First-principles data

compound  symmetry  experiment  functional  remark  formation energy [eV atom⁻¹]
KBaSb  F-43m  -  SCAN  -  -0.9
AlAsIn₃Sb₃  Cm  -  PET-OMat-S (machine-learned potential)  -  -0.2
Zn3SnSe4  I-42m  -  AM05  -  -0.5
Ga₂Li₂S₃Se  C2  -  r2SCAN  -  -1.2
AlNbV  Imma  -  PBEsol  -  -0.2
MoO₆W₃  R3  -  LDA  doubtful: it includes the strain energy of another functional's geometry  -2.0
Ag₂F₆Pt  R3̄  -  PET-MAD-S 1.6 (machine-learned potential)  -  -1.5
AlNbO₆Pb₂  Fm3̄m  -  LDA  doubtful: it includes the strain energy of another functional's geometry  -2.5
In2S2Se  I41md  -  r2SCAN+D4  doubtful: it includes the strain energy of another functional's geometry  -0.7
SiTa₂  P6₃/mmc  SiTa2 (I4/mcm): formation enthalpy -30.7 kcal/mol (298 K)  PET-OMat-S (machine-learned potential)  -  -0.2
B₄NP₂Sb  P3m1  -  r2SCAN  -  0.1
HfTaNiSi3  Amm2  -  HSE06  -  -0.5